First-principles data

* Zr4Co2Ga5 (P2/m): r2SCAN net spin moment 0.00 μB/atom
* ZnAs (P-1): r2SCAN shear modulus 30.4 GPa, Young's modulus of elasticity 77.7 GPa, Poisson's ratio 0.28, calculated density 5.60 g/cm³, bulk modulus (K) 53.7 GPa, universal anisotropy index A^U 2.2
* LaPt5Sb (R-3): HSE06 computed band gap 0.00 eV
* Ca8RhAg2 (C2/m): r2SCAN cell volume per atom 33.7 Å³/atom